According to r2SCAN with a full core hole, the O atom (of those within 4 Å) whose 1s level changes most at an O vacancy (charge 0) in amorphous In-Zn oxide (In:Zn = 1:1) (remark: such values missed their lab check; a learned potential made the glass; some sites may ionize in a larger cell; some sites aren't minima in HSE06; some sites include a lasting rearrangement of the glass) has an O K-edge XANES onset energy shift with respect to the same atom in the defect-free host, 15-site average of -0.26 eV, a change in onset energy of an atom's O K-edge absorption on introducing the defect, lowest of 15 sites of -0.74 eV, an O K-edge absorption onset shift relative to the same atom without the defect, maximum over 15 sites of 0.33 eV, a standard deviation (1σ) of the O K-edge absorption onset shift over 15 sites of 0.29 eV, an O K-edge XANES onset energy shift with respect to the same atom in the defect-free host, averaged over the 5 sites where the absorber is bonded to 2 In and 2 Zn of -0.38 eV and an O K-edge XANES onset energy shift with respect to the same atom in the defect-free host, averaged over the 5 sites where the absorber is bonded to 1 In and 3 Zn of 0.02 eV.

At the r2SCAN with a full core hole level, an O atom (neighbours Ga at 1.86 Å (which has 5 O), Ga at 1.87 Å (3 O), Zn at 1.95 Å (5 O); 3.23 Å from the defect) at an O vacancy (charge 0; the missing O was bonded to 1 In, 2 Ga and 1 Zn; nearest metals Ga at 1.5 Å, Zn at 1.7 Å, Ga at 2.4 Å, In at 2.5 Å and In at 3.5 Å) in InGaZnO4 quenched into the amorphous state at 270 K ps⁻¹ (remark: such values missed their lab check; a learned potential made the glass) shows an O K-edge onset energy relative to that of the same atom in the defect-free cell of -0.42 eV and an E_centroid(with defect) − E_centroid(without defect) for the same atom's O K-edge absorption of 0.06 eV.

At the r2SCAN with a full core hole level, an O atom (neighbours Ga at 1.84 Å (which has 4 O), In at 2.08 Å (6 O), In at 2.10 Å (5 O); 2.47 Å from the defect) at an O vacancy (charge 0; the missing O was bonded to 3 In and 1 Ga; nearest metals Ga at 1.7 Å, In at 2.0 Å, In at 2.5 Å, In at 2.7 Å and In at 3.2 Å) in amorphous In-Ga-O with In:Ga = 1:1 (remark: such values missed their lab check; a learned potential made the glass; it may ionize in a larger cell) shows an O K-edge onset energy relative to that of the same atom in the defect-free cell of -0.39 eV and an E_centroid(with defect) − E_centroid(without defect) for the same atom's O K-edge absorption of -0.10 eV.

At the r2SCAN with a full core hole level, an O atom (neighbours Ga at 1.86 Å (which has 4 O), Zn at 1.96 Å (4 O), In at 2.15 Å (6 O); 2.49 Å from the defect) at an O vacancy (charge +2; the missing O was bonded to 1 Ga and 3 Zn; nearest metals Zn at 2.1 Å, Ga at 2.3 Å, Zn at 2.5 Å, Zn at 2.6 Å and Zn at 3.1 Å) in amorphous In-Ga-Zn oxide (In:Ga:Zn = 1:3:6) (remark: such values missed their lab check; a learned potential made the glass; includes a lasting rearrangement of the glass) shows an O K-edge onset energy relative to that of the same atom in the defect-free cell of -0.31 eV and an E_centroid(with defect) − E_centroid(without defect) for the same atom's O K-edge absorption of 0.30 eV.

At the r2SCAN with a full core hole level, an O atom (neighbours Zn at 1.95 Å (which has 3 O), Zn at 1.98 Å (4 O), In at 2.09 Å (5 O), In at 2.13 Å (6 O); 2.78 Å from the defect) at an O vacancy (charge 0; the missing O was bonded to 2 In and 2 Zn; nearest metals Zn at 1.6 Å, In at 2.0 Å, Zn at 2.2 Å, In at 2.6 Å and Zn at 2.7 Å) in amorphous In-Zn oxide (In:Zn = 1:3) (remark: such values missed their lab check; a learned potential made the glass; it may ionize in a larger cell) shows an O K-edge onset energy relative to that of the same atom in the defect-free cell of -0.46 eV and an E_centroid(with defect) − E_centroid(without defect) for the same atom's O K-edge absorption of -0.02 eV.

At the r2SCAN with a full core hole level, an O atom (of a hydroxyl; neighbours Ga at 1.94 Å (which has 4 O), Zn at 2.05 Å (4 O), Zn at 2.21 Å (5 O); H at 0.998 Å; 1.0 Å from the defect) at interstitial H (charge +1; as a hydroxyl; nearest metals Ga at 2.4 Å, Zn at 2.5 Å, Zn at 2.6 Å, Zn at 2.8 Å and Ga at 2.9 Å) in amorphous In-Ga-Zn oxide (In:Ga:Zn = 1:1:2) (remark: such values missed their lab check; a learned potential made the glass) shows an O K-edge onset energy relative to that of the same atom in the defect-free cell of 2.09 eV and an E_centroid(with defect) − E_centroid(without defect) for the same atom's O K-edge absorption of 1.01 eV.

According to r2SCAN with half a core hole, a hydroxyl's O at interstitial H (charge +1) in amorphous phase of In-Ga-Zn-O with 5:1:3 cation stoichiometry (remark: such values missed their lab check; a learned potential made the glass; some sites aren't minima in HSE06; some sites include a lasting rearrangement of the glass) has an O K-edge XANES onset energy shift with respect to the same atom in the defect-free host, 16-site average of 2.04 eV, a change in onset energy of an atom's O K-edge absorption on introducing the defect, lowest of 16 sites of 1.36 eV, an O K-edge absorption onset shift relative to the same atom without the defect, maximum over 16 sites of 2.50 eV, a standard deviation (1σ) of the O K-edge absorption onset shift over 16 sites of 0.33 eV, an O K-edge XANES onset energy shift with respect to the same atom in the defect-free host, averaged over the 6 sites where the absorber is bonded to 2 In and 1 Zn of 2.13 eV and a shift of the onset of the O K-edge absorption (relative to the same atom without the defect, mean over the 5 sites where it's bonded to 3 In) of 1.88 eV.

At the LAK with a full core hole on r2SCAN geometries level, an O atom (of a hydroxyl; neighbours Zn at 2.12 Å (which has 4 O), In at 2.22 Å (6 O), In at 2.23 Å (5 O); H at 0.975 Å; 0.97 Å from the defect) at interstitial H (charge +1; as a hydroxyl; nearest metals In at 2.5 Å, Zn at 2.6 Å, In at 2.8 Å, In at 2.8 Å and Zn at 2.8 Å) in amorphous phase of In-Ga-Zn-O with 3:1:1 cation stoichiometry (remark: such values missed their lab check; a learned potential made the glass; includes a lasting rearrangement of the glass) shows an O K-edge onset energy relative to that of the same atom in the defect-free cell of 2.41 eV and an E_centroid(with defect) − E_centroid(without defect) for the same atom's O K-edge absorption of 1.06 eV.